Simulation summary

When the reaction CH3* + H* → CH4(g) (recombinative desorption) at two bonded surface atoms (In-CH3 and N-H) on otherwise clean InN(10-10) surface (lateral cell area of 1.61 nm²) is calculated with r²SCAN+rVV10, the transition-state Bader charge of the reacting In atom is 1.55 e, the transition-state Bader charge of the reacting N atom is -1.50 e, the transition-state Bader charge of the reacting H atom is 0.35 e and the transition-state Bader charge of the reacting C atom is -0.41 e.